## trigonal BaMgO₂ (P3₁21)
HSE06 results
calculated largest spacing between adjacent energy levels near the Fermi level: 4.728 eV
calculated E_gap (HOMO-LUMO): 4.728 eV

## trigonal ordered Mg₀.₅Cd₀.₂₅Zn₀.₂₅O (P3m1), substitutional phosphorus on the oxygen site (P_O) (next to 1 Cd and 3 Zn), on 1 of 16 sublattice sites
PBEsol results
calculated largest spacing between adjacent energy levels near the Fermi level: 0.557 eV
calculated E_gap (HOMO-LUMO): 0.000 eV

## Ga8NP7 (R3)
HISS results
calculated largest spacing between adjacent energy levels near the Fermi level: 0.819 eV
calculated E_gap (HOMO-LUMO): 0.819 eV

## monoclinic KCrC₄H₄O₁₀ (C2/m), neutral vacant hydrogen site (Va_H), supercell size: 40 atoms
PBEsol results
calculated largest spacing between adjacent energy levels near the Fermi level: 1.097 eV
calculated E_gap (HOMO-LUMO): 0.097 eV